AM05 predicts that the Ag5Se (10-10) surface (No. 189) (film 4.4 angstroms in thickness) has a D(E) averaged from about 0.2 eV below to about 0.2 eV above E_F of 0.388 states/eV per atom.
DFT-r2SCAN gives the NiRh4Ir4 (110) surface (No. 139) (film 11.3 angstroms in thickness) a D(E) averaged from about 0.2 eV below to about 0.2 eV above E_F of 1.239 states/eV per atom.